{"formula": "GdIn3", "sg": "Pm-3m", "xc": "r²SCAN", "mean Bader charge (Gd) [e]": 1.28, "mean Bader charge (In) [e]": -0.43}
{"formula": "RbLiUCl6", "sg": "P-31c", "xc": "r²SCAN+U", "mean Bader charge (Rb) [e]": 0.90, "mean Bader charge (Li) [e]": 0.92, "mean Bader charge (U) [e]": 2.45, "mean Bader charge (Cl) [e]": -0.71}
{"formula": "TiCoSi", "sg": "Pnma", "xc": "r²SCAN", "mean Bader charge (Ti) [e]": 1.44, "mean Bader charge (Co) [e]": -0.81, "mean Bader charge (Si) [e]": -0.62}
{"formula": "Ba5IrAu2", "sg": "C2/c", "xc": "r²SCAN", "mean Bader charge (Ba) [e]": 1.01, "mean Bader charge (Ir) [e]": -1.90, "mean Bader charge (Au) [e]": -1.58}
{"formula": "Mg3In4Ga2", "sg": "C2/c", "xc": "r²SCAN", "mean Bader charge (Mg) [e]": 1.43, "mean Bader charge (In) [e]": -0.60, "mean Bader charge (Ga) [e]": -0.95}
{"formula": "LaNiO3", "sg": "Pm-3m", "xc": "r²SCAN+U", "mean Bader charge (La) [e]": 2.18, "mean Bader charge (Ni) [e]": 1.46, "mean Bader charge (O) [e]": -1.21}
{"formula": "Ti4Cr3Mn5", "sg": "Amm2", "xc": "r²SCAN", "mean Bader charge (Ti) [e]": 1.21, "mean Bader charge (Cr) [e]": -0.40, "mean Bader charge (Mn) [e]": -0.72}
{"formula": "Na3PaHf2S6", "sg": "C2/m", "xc": "r²SCAN", "mean Bader charge (Na) [e]": 0.86, "mean Bader charge (Pa) [e]": 2.02, "mean Bader charge (Hf) [e]": 1.94, "mean Bader charge (S) [e]": -1.42}
{"formula": "Mg2Te2O7", "sg": "Cm", "xc": "r²SCAN", "mean Bader charge (Mg) [e]": 1.77, "mean Bader charge (Te) [e]": 2.89, "mean Bader charge (O) [e]": -1.33}
{"formula": "Al2VCl8", "sg": "C2/c", "xc": "r²SCAN+U+rVV10", "mean Bader charge (Al) [e]": 2.45, "mean Bader charge (V) [e]": 1.45, "mean Bader charge (Cl) [e]": -0.79}
{"formula": "Mg2Al3", "sg": "R-3m", "xc": "r²SCAN", "mean Bader charge (Al) [e]": -0.64}
{"formula": "Y6Ag2Al", "sg": "Immm", "xc": "r²SCAN", "mean Bader charge (Y) [e]": 1.07, "mean Bader charge (Ag) [e]": -1.98, "mean Bader charge (Al) [e]": -2.48}
{"formula": "Ti3VIr6", "sg": "P21/m", "xc": "r²SCAN", "mean Bader charge (Ti) [e]": 1.56, "mean Bader charge (V) [e]": 1.23, "mean Bader charge (Ir) [e]": -0.99}
{"formula": "Li2CoP4O12", "sg": "C2/c", "xc": "r²SCAN+U", "mean Bader charge (Li) [e]": 0.93, "mean Bader charge (Co) [e]": 1.50, "mean Bader charge (P) [e]": 3.89, "mean Bader charge (O) [e]": -1.58}
{"formula": "Sc5TiRh6", "sg": "Cmmm", "xc": "r²SCAN", "mean Bader charge (Sc) [e]": 1.58, "mean Bader charge (Ti) [e]": 1.48, "mean Bader charge (Rh) [e]": -1.56}
{"formula": "KNa2H3", "sg": "P-3m1", "xc": "r²SCAN", "mean Bader charge (K) [e]": 0.76, "mean Bader charge (Na) [e]": 0.84, "mean Bader charge (H) [e]": -0.81}